r2SCAN+D3(BJ) gives a neutral Se-on-S antisite (SeS) (next to 3 Ta) in Hf$_2$TaS$_2$Se$_4$ in P3m1 (36-atom cell, μ$_i$ = μ$_i$(pure element)) a defect formation energy of 0.38 eV.
r2SCAN meta-GGA gives Cr$_2$Rh$_3$(101) surface in I4/mmm (7.8 Å slab) (remark: doubtful: the cells may be in different spin or electronic states, so their differences needn't come from the stated change) a surface energy of 1.88 J/m2.